{"compound": "zinc-blende AlP", "space_group": "F-43m", "method": "DFT (PBEsol)", "theoretical least direct gap [eV]": 3.15, "experiment": "smallest direct gap 3.6 eV (298 K)"}
{"compound": "triclinic LiLa2Cr3O6(CO3)2", "space_group": "P-1, no. 2", "method": "hybrid DFT (HSE06)", "theoretical least direct gap [eV]": 4.73}
{"compound": "rhombohedral Mg2Mn3O8", "space_group": "R-3m, no. 166", "method": "hybrid DFT (HSE06)", "theoretical least direct gap [eV]": 4.19, "density [g/cm³]": 4.03, "energy above competing phases [meV/atom]": 27}
{"compound": "La2Re3O9", "space_group": "P-3c1", "method": "hybrid DFT (HSE06)", "theoretical least direct gap [eV]": 2.51, "density [g/cm³]": 8.98, "energy above competing phases [meV/atom]": 92}
{"compound": "cubic perovskite NaSbO3", "method": "r2SCANh", "theoretical least direct gap [eV]": 2.68, "density [g/cm³]": 5.46, "energy above competing phases [meV/atom]": 117, "experiment": "NaSbO3 (R-3): density 4.8 g/cm³ (powder, commercial grade, about 95% pure); NaSbO3 (ilmenite, R-3): band gap 3.6 eV"}
{"compound": "orthorhombic CaBiFeB2O7", "space_group": "Cmm2, no. 35", "method": "hybrid DFT (HSE06)", "theoretical least direct gap [eV]": 3.60}
{"compound": "Th2HfZr3Se6S6", "space_group": "P-1", "method": "hybrid DFT (HSE06)", "theoretical least direct gap [eV]": 1.03, "theoretical band gap with spin-orbit coupling [eV]": 0.99}
{"compound": "monoclinic Bi2IrO7", "space_group": "Pc, no. 7", "method": "r2SCAN+rVV10", "theoretical least direct gap [eV]": 0.33}
{"compound": "triclinic Sr2GaRu2VO10", "space_group": "P1, no. 1", "method": "DFT (r2SCAN)", "theoretical least direct gap [eV]": 0.40}
{"compound": "Pa2Sn4O9", "space_group": "C2/m", "method": "hybrid DFT (HSE06)", "theoretical least direct gap [eV]": 2.03}
{"compound": "CuMg4O5", "space_group": "I4/m", "method": "r2SCAN+U", "theoretical least direct gap [eV]": 1.49}
{"compound": "monoclinic SiB12C2", "space_group": "Cm, no. 8", "method": "hybrid DFT (HSE06)", "theoretical least direct gap [eV]": 1.83}